Computed values

[DFT (LDA)] tetragonal Ga₄GeLaRhSi (space group P4mm, #99): volume per atom = 17.9 Å³ per atom
[r2SCAN+D3(BJ)] orthorhombic Se₅Zr (space group Cmcm, #63): volume per atom = 26.2 Å³ per atom
[DFT-r2SCAN] cubic F₆PdSb (space group Fm3̄m, #225): volume per atom = 18.8 Å³ per atom
[DFT-r2SCAN] cubic AlAu₄Ga₃Zr₄ (space group P4̄3m, #215): volume per atom = 20.6 Å³ per atom
[DFT-PBEsol] monoclinic GeSeSn₂Te₃ (space group Cm, #8): volume per atom = 29.2 Å³ per atom
[DFT-PBEsol] tetragonal CoMn₅Ni₄ (space group P4/m, #83): volume per atom = 11.7 Å³ per atom
[DFT-r2SCAN] tetragonal AlO₆Ta₂ (space group P4₂/mnm, #136): volume per atom = 10.7 Å³ per atom
[DFT-r2SCAN] monoclinic As₂BaO₈Se (space group C2/m, #12): volume per atom = 15.0 Å³ per atom
[DFT-PBEsol] monoclinic Al₂NP (space group Cm, #8): volume per atom = 14.7 Å³ per atom
[DFT-PBEsol] BaCa2RuFe2O9 (space group P3m1): volume per atom = 11.3 Å³ per atom
[r2SCAN+rVV10+SOC] Hf2AlSi2 (space group Immm): volume per atom = 16.5 Å³ per atom
[PET-MAD-S 1.6 (machine-learned potential)] rhombohedral Nb₃W (space group R3̄m, #166): volume per atom = 17.5 Å³ per atom
[DFT-r2SCAN] tetragonal BiPd₂Y (space group P4/mmm, #123): volume per atom = 21.3 Å³ per atom
[DFT-PBEsol] orthorhombic AsBaIn (space group Pnma, #62): volume per atom = 30.9 Å³ per atom
[EAM (force field)] tetragonal Ag₃Pt₄ (space group I4/mmm, #139): volume per atom = 15.7 Å³ per atom
[DFT-r2SCAN] orthorhombic B₃NbSc (space group Cmcm, #63): volume per atom = 10.5 Å³ per atom